First-principles data

| formula | symmetry | case | theory | remark | result |
|---|---|---|---|---|---|
| Mn2Ru5RhGa4 | Cm | - | DFT-PBEsol | not the ground state | lattice constant a 8.399 Å; lattice constant b 5.979 Å; lattice constant c 6.622 Å; density 10.50 g/cm³; mean distance to the nearest neighbour 2.539 Å; β of the conventional cell 108.5 ° |
| MnCo3Ga2 | P-3m1 | at 6 GPa | DFT-r2SCAN | - | change in volume -2.986 % |
| CH₇F₅N₆O₂S | P-1 | - | r²SCAN+D3(BJ) | doubtful | mean electron mass 6.74 electron masses |
| Na₃ScCl₆ | R-3 | - | DFT-PBEsol | - | shear modulus (Hill average) 10.62 GPa; Young's modulus (Hill average) 27.73 GPa; elastic constant C11 35.28 GPa; elastic constant C12 16.41 GPa; elastic constant C13 18.10 GPa |